Relaxed structures from a DFT study of Fe on Ti's site in TiO2 (P42/mnm)

They can include metastable forms and reference structures, such as a clean host or a free molecule. Learned potentials proposed many of the starting structures, and made any amorphous part.

A periodic cell (FeO96Ti47, net moment 4 μB), relaxed in HSE06:
144
Lattice="0 9.1924 8.8595 9.1924 0 -8.8595 0 9.1924 -8.8595" pbc="T T T"
O 7.781 7.787 -14.761
Ti 9.136 9.194 -14.764
O 5.488 8.302 -13.291
O 8.301 10.086 -13.28
Ti 9.168 4.555 -11.811
O 7.784 7.786 -11.809
Ti 4.57 9.155 -11.816
O 6.001 10.599 -11.811
O 7.788 12.386 -11.811
Ti 6.918 6.932 -10.353
O 8.299 5.492 -10.335
O 5.488 8.298 -10.336
O 3.702 10.085 -10.339
O 8.294 10.087 -10.334
Ti 6.903 11.428 -10.344
O 5.487 12.897 -10.338
O 8.299 14.681 -10.339
O 7.787 3.187 -8.861
O 6 6.003 -8.857
O 3.182 7.795 -8.86
O 7.788 7.788 -8.862
Ti 4.562 9.182 -8.859
O 5.998 10.595 -8.861
O 7.789 12.387 -8.859
Ti 4.63 13.746 -8.861
Ti 9.139 13.768 -8.858
Ti 6.959 2.319 -7.387
O 5.485 3.708 -7.381
O 3.701 5.483 -7.38
O 8.298 5.492 -7.387
Ti 2.219 6.937 -7.388
Ti 6.86 6.863 -7.395
O 5.484 8.295 -7.386
O 3.699 10.081 -7.382
O 8.291 10.085 -7.387
Ti 6.915 11.436 -7.378
Ti 2.252 11.453 -7.385
O 5.484 12.893 -7.383
O 8.296 14.679 -7.381
Ti 6.855 16.084 -7.409
O 8.276 0.92 -7.33
O 0.908 8.278 -7.331
O 5.987 1.411 -5.896
O 3.188 3.192 -5.905
O 7.781 3.206 -5.898
Ti 4.554 4.612 -5.95
O 1.404 5.992 -5.896
O 5.999 6.002 -5.908
O 3.199 7.785 -5.899
O 7.787 7.786 -5.908
Ti 4.559 9.137 -5.908
Ti 9.175 9.174 -5.884
O 1.407 10.601 -5.905
O 6 10.598 -5.91
O 3.193 12.387 -5.899
O 7.787 12.385 -5.911
Ti 4.573 13.77 -5.911
Ti 9.166 13.767 -5.908
O 5.996 15.191 -5.901
O 3.702 0.896 -4.429
Ti 2.33 2.323 -4.412
Ti 6.854 2.348 -4.419
O 5.493 3.702 -4.425
O 3.697 5.491 -4.429
O 8.299 5.493 -4.429
Ti 2.264 6.86 -4.423
Ti 6.925 6.885 -4.434
O 0.891 8.296 -4.419
O 5.488 8.3 -4.429
O 3.698 10.085 -4.432
O 8.299 10.083 -4.442
Ti 2.332 11.479 -4.431
Ti 6.825 11.5 -4.439
O 0.89 12.895 -4.432
O 5.489 12.89 -4.435
O 3.698 14.687 -4.434
O 8.295 14.682 -4.432
Ti 2.312 16.066 -4.436
Ti 6.896 16.069 -4.449
O 3.192 3.194 -2.96
Ti 4.632 4.638 -2.956
O 1.406 6.002 -2.951
O 5.996 5.998 -2.961
O 3.193 7.789 -2.95
O 7.782 7.784 -2.957
Ti 0.032 9.22 -2.975
Ti 4.604 9.167 -2.953
O 1.404 10.597 -2.951
O 5.988 10.603 -2.964
O 3.189 12.383 -2.955
O 7.783 12.396 -2.962
Ti 0.006 13.768 -2.954
O 1.407 15.183 -2.964
O 5.999 15.194 -2.956
O 3.2 16.979 -2.964
Ti 4.605 13.825 -2.908
Ti 2.314 2.319 -1.453
O 0.891 3.706 -1.481
O 3.703 5.495 -1.481
Ti 2.333 6.879 -1.485
Ti 6.932 6.934 -1.474
O 0.897 8.299 -1.471
O 5.49 8.305 -1.481
O 3.702 10.089 -1.474
O 8.275 10.109 -1.531
Ti 2.318 11.518 -1.468
Ti 6.938 11.452 -1.475
O 0.892 12.895 -1.477
O 5.485 12.902 -1.481
O 3.705 14.679 -1.482
Ti 2.223 16.115 -1.471
O 0.91 17.47 -1.531
O 1.425 1.43 -0.001
O 3.196 3.199 -0.004
Ti 0.03 4.657 -0.003
O 1.404 5.996 -0.003
O 5.993 5.995 0.002
O 3.196 7.787 0
O 7.761 7.766 0
Ti 0.031 9.148 -0.003
Ti 4.605 9.243 -0.001
Fe 9.188 9.194 -0.001
O 1.402 10.597 0
O 6.002 10.596 -0.002
O 3.188 12.384 -0.005
Ti 4.596 13.774 -0.003
O 1.397 15.202 -0.002
O 0.89 3.705 1.479
O 3.702 5.493 1.48
Ti 2.36 6.917 1.483
O 0.896 8.297 1.469
O 5.489 8.304 1.479
O 3.702 10.089 1.473
Ti 2.248 11.465 1.491
O 0.889 12.893 1.475
O 3.189 7.787 2.95
O 1.403 10.598 2.945
Ti 0.032 4.605 2.952
O 1.403 5.999 2.951
Ti 4.64 9.237 2.956
O 0.893 8.3 4.418
O 0.89 12.894 4.431
Ti 0.03 9.241 5.896
O 1.405 10.601 5.902

A periodic cell (FeO96Ti47, charge -1, net moment 5 μB), relaxed in HSE06:
144
Lattice="0 9.1924 8.8595 9.1924 0 -8.8595 0 9.1924 -8.8595" pbc="T T T"
O 7.784 7.784 -14.761
Ti 6.92 6.944 -13.3
O 5.49 8.299 -13.289
O 8.3 10.086 -13.276
Ti 9.167 4.534 -11.812
O 7.785 7.784 -11.813
Ti 4.565 9.131 -11.807
Ti 9.17 9.243 -11.835
O 6.001 10.602 -11.811
O 7.788 12.388 -11.807
O 8.298 5.487 -10.334
Ti 6.892 6.845 -10.345
O 5.487 8.298 -10.336
O 3.705 10.083 -10.339
O 8.297 10.084 -10.332
Ti 6.868 11.544 -10.336
O 5.494 12.895 -10.337
O 8.305 14.682 -10.339
O 7.79 3.178 -8.861
O 6.007 6.005 -8.86
O 3.183 7.786 -8.86
O 7.788 7.787 -8.861
Ti 4.659 9.232 -8.858
Ti 9.119 9.162 -8.863
O 1.43 10.619 -8.861
O 5.997 10.596 -8.863
O 7.787 12.387 -8.86
O 5.999 15.189 -8.859
O 7.766 16.955 -8.86
Fe 9.191 18.38 -8.861
Ti 6.987 2.256 -7.381
O 5.482 3.706 -7.378
O 3.704 5.484 -7.381
O 8.3 5.486 -7.385
Ti 2.32 6.942 -7.395
Ti 6.843 6.869 -7.387
O 5.49 8.297 -7.389
O 3.707 10.084 -7.381
O 8.296 10.087 -7.392
Ti 2.267 11.483 -7.395
Ti 6.951 11.511 -7.367
O 5.492 12.897 -7.381
O 8.306 14.682 -7.38
Ti 6.879 16.106 -7.406
O 8.282 0.91 -7.332
O 0.918 8.275 -7.329
Ti 4.628 4.576 -5.952
O 5.991 1.407 -5.895
O 3.189 3.19 -5.903
O 7.787 3.201 -5.902
Ti 9.14 4.585 -5.908
O 1.409 5.987 -5.894
O 6.001 6.001 -5.91
O 3.206 7.783 -5.903
O 7.786 7.785 -5.907
Ti 0.063 9.18 -5.906
Ti 4.546 9.188 -5.904
O 1.409 10.6 -5.909
O 6.005 10.596 -5.909
O 3.193 12.385 -5.9
O 7.791 12.383 -5.914
Ti 4.664 13.793 -5.909
Ti 9.169 13.827 -5.904
O 5.998 15.19 -5.903
Ti 6.82 2.275 -4.416
Ti 2.341 2.362 -4.42
O 0.893 3.701 -4.425
O 5.491 3.701 -4.43
O 3.7 5.493 -4.423
O 8.302 5.488 -4.432
Ti 2.275 6.826 -4.419
Ti 6.935 6.934 -4.43
O 0.894 8.301 -4.422
O 5.491 8.299 -4.427
O 3.703 10.082 -4.436
O 8.301 10.085 -4.438
Ti 2.352 11.544 -4.445
Ti 6.834 11.451 -4.435
O 0.892 12.893 -4.43
O 5.495 12.89 -4.437
O 3.702 14.681 -4.431
O 8.301 14.681 -4.434
Ti 2.291 15.99 -4.441
O 3.193 3.191 -2.96
Ti 4.614 4.67 -2.957
O 1.407 6.005 -2.951
O 5.999 5.997 -2.957
O 7.785 7.781 -2.959
Ti 4.611 9.156 -2.951
O 5.99 10.599 -2.966
O 3.192 12.378 -2.957
O 7.785 12.394 -2.958
Ti 0.002 13.745 -2.955
O 1.41 15.181 -2.964
O 6.003 15.191 -2.952
O 3.203 16.975 -2.959
O 3.192 7.79 -2.948
O 1.405 10.595 -2.945
Ti 4.603 13.808 -2.909
Ti 2.315 2.273 -1.466
O 0.893 3.705 -1.48
O 3.708 5.489 -1.477
Ti 6.938 6.88 -1.465
Ti 2.267 6.962 -1.487
O 0.895 8.295 -1.469
O 5.49 8.304 -1.48
O 3.703 10.084 -1.474
O 8.277 10.106 -1.532
Ti 2.292 11.43 -1.486
Ti 6.944 11.473 -1.461
O 0.892 12.894 -1.476
O 5.485 12.895 -1.481
O 3.709 14.671 -1.482
Ti 2.246 16.154 -1.477
O 0.912 17.47 -1.529
O 3.199 3.197 -0.002
Ti 0.058 4.641 0.001
Ti 4.561 4.609 0.002
O 1.404 5.997 -0.001
O 3.194 7.788 0.001
Ti 4.632 9.216 0.003
O 1.407 10.597 -0.001
O 6.005 10.59 -0.001
O 3.19 12.38 -0.001
Ti 4.536 13.73 -0.005
Ti 0.044 13.806 0.001
O 1.402 15.194 -0.001
O 0.893 3.704 1.475
O 3.705 5.491 1.474
Ti 2.331 6.927 1.483
O 0.895 8.295 1.474
O 5.492 8.303 1.476
O 3.704 10.084 1.476
Ti 2.239 11.465 1.482
O 0.894 12.894 1.471
O 3.195 7.786 2.946
O 1.404 10.597 2.944
O 1.409 5.999 2.95
Ti 0.039 9.163 2.97
Ti 4.565 9.217 2.959
O 0.893 8.301 4.416
O 3.702 10.082 4.428
Ti 0.021 9.25 5.895
O 1.409 10.599 5.907

A periodic cell (FeO96Ti47, charge -2, net moment 4 μB), relaxed in HSE06:
144
Lattice="0 9.1924 8.8595 9.1924 0 -8.8595 0 9.1924 -8.8595" pbc="T T T"
O 7.779 7.782 -14.76
O 8.303 5.495 -13.293
Ti 6.933 6.908 -13.306
O 5.493 8.306 -13.294
O 8.297 10.089 -13.261
Ti 9.189 9.211 -11.871
Ti 9.146 4.54 -11.81
O 7.783 7.782 -11.809
Ti 4.544 9.13 -11.812
O 6.002 10.604 -11.806
O 7.784 12.386 -11.806
Ti 6.954 11.445 -10.356
O 8.298 5.489 -10.332
Ti 6.867 6.88 -10.345
O 5.487 8.297 -10.333
O 3.702 10.079 -10.339
O 8.293 10.088 -10.33
O 5.488 12.898 -10.336
O 8.305 14.683 -10.341
O 7.782 3.182 -8.86
O 6.004 6.005 -8.86
O 3.177 7.788 -8.86
O 7.785 7.785 -8.86
Ti 4.629 9.245 -8.859
O 5.993 10.594 -8.86
O 7.791 12.392 -8.86
Ti 4.631 13.726 -8.862
Ti 9.154 13.785 -8.858
Ti 6.935 2.288 -7.398
O 5.476 3.709 -7.379
O 3.704 5.481 -7.375
O 8.298 5.489 -7.389
Ti 2.259 6.938 -7.403
Ti 6.859 6.867 -7.39
O 5.486 8.297 -7.388
O 3.701 10.079 -7.382
O 8.292 10.088 -7.388
Ti 2.274 11.475 -7.402
Ti 6.95 11.451 -7.36
O 5.487 12.898 -7.384
O 8.305 14.683 -7.38
Ti 6.887 16.102 -7.414
O 8.235 0.955 -7.249
O 0.949 8.24 -7.243
Ti 0.002 9.221 -5.97
O 5.964 1.42 -5.884
O 3.186 3.189 -5.904
O 7.77 3.227 -5.89
Ti 9.153 4.542 -5.907
Ti 4.564 4.629 -5.942
O 1.415 5.967 -5.882
O 6 6.003 -5.908
O 3.223 7.773 -5.888
O 7.783 7.783 -5.91
Ti 4.546 9.127 -5.906
Ti 9.172 9.217 -5.852
O 1.411 10.605 -5.906
O 6 10.605 -5.914
O 3.194 12.387 -5.896
O 7.783 12.387 -5.915
Ti 4.61 13.835 -5.917
O 5.996 15.19 -5.897
O 8.297 10.088 -4.459
Ti 2.352 11.522 -4.455
Ti 6.815 11.517 -4.458
Ti 2.351 2.331 -4.408
Ti 6.829 2.318 -4.397
O 5.49 3.702 -4.422
O 3.702 5.489 -4.426
O 8.303 5.495 -4.427
Ti 2.256 6.874 -4.4
Ti 6.937 6.91 -4.43
O 0.9 8.29 -4.401
O 5.494 8.306 -4.427
O 3.696 10.08 -4.435
O 0.885 12.89 -4.436
O 5.489 12.895 -4.437
O 3.702 14.682 -4.435
O 3.193 3.194 -2.964
Ti 4.63 4.639 -2.953
O 5.996 5.997 -2.962
O 7.779 7.781 -2.96
Ti 4.631 9.214 -2.959
O 5.964 10.612 -2.976
O 3.186 12.382 -2.956
O 7.77 12.419 -2.971
Ti 0.03 13.806 -2.954
O 1.415 15.159 -2.979
O 5.999 15.195 -2.952
O 3.223 16.965 -2.973
O 1.412 6 -2.947
O 3.194 7.783 -2.946
O 1.405 10.596 -2.941
Ti 4.57 13.83 -2.926
O 8.235 10.146 -1.611
O 0.948 17.431 -1.618
Ti 2.28 2.291 -1.461
O 0.885 3.701 -1.482
O 3.703 5.493 -1.481
Ti 2.342 6.891 -1.496
Ti 6.894 6.918 -1.459
O 0.899 8.29 -1.461
O 5.492 8.308 -1.484
O 3.7 10.084 -1.472
Ti 2.257 11.47 -1.491
Ti 6.932 11.472 -1.46
O 0.89 12.894 -1.475
O 5.476 12.902 -1.482
O 3.705 14.673 -1.485
Ti 2.259 16.13 -1.456
O 1.442 1.445 -0.001
O 3.201 3.202 -0.001
Ti 0.043 4.667 0.001
O 1.407 5.987 -0.001
O 5.99 5.993 -0.001
O 7.745 7.748 -0.001
O 3.206 7.787 -0.001
Ti 0.017 9.095 -0.005
Ti 4.571 9.215 0.001
Fe 9.191 9.189 -0.001
O 1.404 10.6 0
O 6 10.597 0
O 3.188 12.382 -0.001
Ti 4.566 13.71 -0.005
O 1.399 15.2 0
O 0.886 3.702 1.48
O 3.703 5.493 1.48
Ti 2.33 6.908 1.499
O 0.9 8.289 1.458
O 5.492 8.308 1.482
O 3.7 10.084 1.47
Ti 2.251 11.461 1.487
O 0.89 12.894 1.473
O 1.41 6.001 2.946
O 3.192 7.784 2.945
O 1.405 10.597 2.94
Ti 4.639 9.22 2.96
Ti 0.029 13.802 2.956
Ti 2.249 6.885 4.401
O 0.899 8.291 4.4
O 3.697 10.08 4.434
O 0.884 12.889 4.433
O 1.411 10.605 5.905
Ti 0.008 9.226 5.967
